With r2SCAN, we obtain for Y3Bi(CN2)6 in R3 a Wulff shape flatness of 1. With r2SCAN+rVV10, we obtain for Cu2HgSiTe2Se2 in C2 a Wulff shape flatness of 1.25 and a Wulff-averaged surface energy of 0.49 J/m^2. Calculations on TlLa4AlTiTa4O20 in P2_1 with r2SCAN yield a Wulff shape flatness of 1.3. With r2SCAN, we obtain for K2TlIn9Ga6O24 in C2/m a Wulff shape flatness of 2.72 and an area fraction of the dominant facet family in the Wulff shape of 64 %. With r2SCAN, we obtain for HfZr7Si10Se2 in Amm2 a Wulff shape flatness of 5.17 and a Wulff-averaged surface energy of 0.62 J/m^2. Calculations on dysprosium orthogallate (DyGaO3) in P6_3cm with r2SCAN yield a Wulff shape flatness of 1, a Wulff-averaged surface energy of 1.12 J/m^2 and a formation energy of a 5 nm nanoparticle of -2.898 eV/atom. With r2SCAN+rVV10, we obtain for CsSc13In12Hf5Se36 in P2/m a Wulff shape flatness of 3.04 and an area fraction of the dominant facet family in the Wulff shape of 62 %. With r2SCAN+U, we obtain for CrGeSbO6 in P4_2nm a Wulff shape flatness of 1 and a Wulff-averaged surface energy of 1.59 J/m^2. With r2SCAN+rVV10, we obtain for K3Ba2La3Pt4Zn4C12 in P3m1 a Wulff shape flatness of 5.65, an area fraction of the dominant facet family in the Wulff shape of 75 %, a Wulff-averaged surface energy of 0.49 J/m^2, a formation energy of a 5 nm nanoparticle of -0.294 eV/atom and a Wadell sphericity of the Wulff polyhedron of 0.58. With r2SCAN+rVV10, we obtain for PbSn7Te8 in R3m a Wulff shape flatness of 1.01. With r2SCAN, we obtain for CsTa8Si2Te8 in P422 a Wulff shape flatness of 1. Calculations on Sc6B8NF in P3m1 with r2SCAN yield a Wulff shape flatness of 7.09, an area fraction of the dominant facet family in the Wulff shape of 79 %, a Wulff-averaged surface energy of 0.76 J/m^2, a formation energy of a 5 nm nanoparticle of -1.168 eV/atom and a Wadell sphericity of the Wulff polyhedron of 0.53. Calculations on thallium(I) metavanadate (TlVO3) in P2_1/m with r2SCAN yield a Wulff shape flatness of 1.41 and an area fraction of the dominant facet family in the Wulff shape of 34 %. With r2SCAN+rVV10, we obtain for Hg2ZnS3 in Cmc2_1 a Wulff shape flatness of 1.1, an area fraction of the dominant facet family in the Wulff shape of 25 %, a Wulff-averaged surface energy of 0.46 J/m^2 and a formation energy of a 5 nm nanoparticle of -0.366 eV/atom. Calculations on Cs2Ru8Ir4Al7Ge3Si2 in I4/mmm with r2SCAN+rVV10 yield a Wulff shape flatness of 15.46. Calculations on Ta32Se5S8 in C2/m with r2SCAN+rVV10 yield a Wulff shape flatness of 5.28 and a Wulff-averaged surface energy of 0.76 J/m^2. With r2SCAN+U, we obtain for Ni2GeO4 in Fd-3m a Wulff shape flatness of 1 and a crystal elongation from the Wulff construction of 1. With r2SCAN, we obtain for thallium(I) metaborate (TlBO2) in R-3 a Wulff shape flatness of 2.01, a crystal elongation from the Wulff construction of 1 and a formation energy of a 5 nm nanoparticle of -1.921 eV/atom. With r2SCAN, we obtain for Y7Th2C3N3F6 in P3m1 a Wulff shape flatness of 3.46, a Wulff-averaged surface energy of 0.65 J/m^2, a formation energy of a 5 nm nanoparticle of -2.312 eV/atom and a Wadell sphericity of the Wulff polyhedron of 0.68. With r2SCAN+rVV10, we obtain for ordered Cs0.5Li0.5Sn in P1 a Wulff shape flatness of 1.16, an area fraction of the dominant facet family in the Wulff shape of 19 % and a Wadell sphericity of the Wulff polyhedron of 0.93. With r2SCAN, we obtain for Na2Pb2(SO4)3 in I213 (remark: with most of the surface rearranged) a Wulff shape flatness of 1, a crystal elongation from the Wulff construction of 1 and a Wadell sphericity of the Wulff polyhedron of 0.95. Calculations on wurtzite magnesium telluride in P6_3mc with r2SCAN+rVV10 yield a Wulff shape flatness of 1, a Wulff-averaged surface energy of 0.49 J/m^2 and a formation energy of a 5 nm nanoparticle of -0.898 eV/atom. With r2SCAN, we obtain for CsY3Ru8Ge4Si2As2 in P4/mmm a Wulff shape flatness of 5.09 and a formation energy of a 5 nm nanoparticle of -0.556 eV/atom.